Pt2Sc2O7 (#227), ion: Cu, by: interstitial, directions: 1 by a search for hops corrected in HSE06 (with a learned potential, which alone relaxed some or all structures) => HSE06-calculated migration energy E_m of Cu_i along the easiest route 2.17 eV